Simulation summary

| formula | space group | system | theory | remark | result |
|---|---|---|---|---|---|
| Au$_8$Sn (110) | I4/mmm | 12.5 Å thin film | r2SCAN | - | surface energy per unit area 1.04 J m-2 |
| ordered Hf$_{0.5}$Zr$_{0.5}$Sb$_{0.5}$As$_{0.5}$ (11$\bar{2}$0) | P$\bar{3}$m1 | 5.8 Å thin film | rev-vdW-DF2 | - | density of states N(E) averaged over approximately E$_F$ ± 0.2 eV 0.501 states/eV per atom |
| Mg$_3$Cd$_2$HgS$_6$ | Cm | neutral V$_{\mathrm{Cd}}$ center (site 2 of 2), 36 atoms per supercell, pure elements as reference | PBEsol | - | ΔE$_f$ 4.31 eV |
| Ag$_5$F$_3$Br$_2$ | C2/m | - | r2SCAN | - | Θ$_D$ (elastic) 102.4 K |
| Y$_6$Au$_5$Sn | Cmmm | neutral V$_{\mathrm{Y}}$ center (next to 7 Au, 1 Sn and 6 Y), 36 atoms per supercell, pure elements as reference | optPBE-vdW | doubtful: it includes the strain energy of another functional's geometry | ΔE$_f$ 1.58 eV |
| Sr2BiSbO6 | R3 | - | PBEsol | - | conduction-band effective mass 0.97 m0 |
| Pt$_2$Al$_3$ | P$\bar{3}$m1 | Zr$_{\mathrm{Pt}}$ center, on 1 of 18 sublattice sites | r2SCAN | - | substitutional energy 4.73 eV |
| rock-salt GaN | - | vanadium substitutional on Ga, on 1 of 16 sublattice sites | r²SCAN+D3(BJ)-ATM | doubtful: the run may have ended in a false, metastable or unconverged electronic or spin state | substitutional energy -1.13 eV |